First-principles data

At the r2SCAN+U level, Pb2V2O7 (space group P21/c) shows a bulk modulus B of 47 GPa.